[HSE06 hybrid DFT] KAlSTe in I212121: theoretical band gap = 3.86 eV
[r2SCAN0] cubic PbHg3Te4 in P-43m: theoretical band gap = 1.02 eV
[GGA-PBEsol] monoclinic La2Nb2O7 in C2/m: energy of formation = -2.96 eV/atom
[DFT-LDA] WNi3 in Pm-3n: density of states within about 0.2 eV of the Fermi level = 0.242 states/eV per atom
[MACE-MPA-0 (machine-learned potential)] monoclinic WTiSn2Se8 in C2/m, under biaxial strain of -1% in the (001) plane: volume = 25.5 Å³/atom
[r2SCAN meta-GGA] orthorhombic TiTaCo4Ni2 in Pmm2, using the TiTaCo4Pt2 cell parameters (remark: doubtful): net moment = 0.35 μB/atom
[HSE06 hybrid DFT] trigonal W3Si5C8 in P3m1: density of states within about 0.4 eV of the Fermi level = 0.224 states/eV per atom
[rev-vdW-DF2] monoclinic MnRuCl6 in C2/m: volume = 21.9 Å³/atom
[optB88-vdW] BiSF in P63mc: shear modulus (Hill average) = 16.15 GPa, Young's modulus (Hill average) = 44.15 GPa, elastic constant C11 = 96.66 GPa, elastic constant C12 = 45.13 GPa, elastic constant C13 = 42.33 GPa
[HSE12] orthorhombic PuGe in Pnma, under biaxial strain of +1.5% in the (100) plane: theoretical band gap = 0.00 eV
[HISS+SOC] C5H5FIN in P21/m: theoretical smallest direct gap = 3.198 eV
[GGA-PBEsol] rhombohedral InCoS2 in R-3m, using the AuCoS2 cell parameters: Poisson's ratio (Hill average) = 0.390
[HSE06 hybrid DFT] hexagonal NaSrSb in P6_3/mmc: theoretical band gap = 0.29 eV
[r2SCAN meta-GGA] Ru5Pt4 in I4/mmm, +3% uniaxial strain along [110], other dimensions held: mean distance to the nearest neighbour = 2.672 Å, shortest distance from Pt to its first shell of neighbours = 2.684 Å, longest distance from Pt to its first shell of neighbours = 2.923 Å
[DFT-LDA] Ti3Fe2Pt in P4/mmm: density of states within about 0.2 eV of the Fermi level = 0.638 states/eV per atom
[HSE06 hybrid DFT] tetragonal CaCo2Sn2 in I4/mmm: energy of formation = 0.05 eV/atom
[rMS-RPBEl] Zr2Te in Cmcm, -3% biaxial strain in the (010) plane: density of states within about 0.2 eV of the Fermi level = 0.644 states/eV per atom
[MACE-MPA-0 (machine-learned potential)] rhombohedral PdNi6 in R-3m: elastic constant C44 = 79.95 GPa, Poisson's ratio (Hill average) = 0.311, longitudinal speed of sound in a polycrystal = 5.918 km/s, transverse speed of sound in a polycrystal = 3.101 km/s, elastic Debye temperature = 454.9 K
[GGA-PBEsol] rhombohedral Co5In2Ni in R3m, (10-10)-plane biaxial strain: +2%, cell clamped out of plane: density of states within about 0.2 eV of the Fermi level = 1.126 states/eV per atom, spin polarisation near the Fermi level = -65.46 %, largest spin moment on one atom = 1.885 μB, energy relative to the unstrained cell = 11.05 meV/atom, mean in-plane stress, positive in tension = 6.309 GPa
[PET-OMAD-S (machine-learned potential)] orthorhombic W11Ru in Immm: bulk modulus = 297 GPa
[HSE06+D3(BJ)] monoclinic diphosphorus trisulfide in P2_1/m: theoretical band gap = 0.30 eV
[rVV10] monoclinic C26H16Se2 in P2/c: mean electron mass = 2.02 m_e
[HSE06 hybrid DFT] tetragonal SrAgAsS4 in I-4: energy of formation = -0.70 eV/atom
[r2SCAN meta-GGA] monoclinic Sc2GeO5 in C2/c, uniaxial strain ε = -2% along [010]: lowest optical phonon at the zone centre (negative if imaginary) = 97.18 cm⁻¹, mean electronic relative permittivity = 3.673, long-wavelength refractive index (mean over directions) = 1.917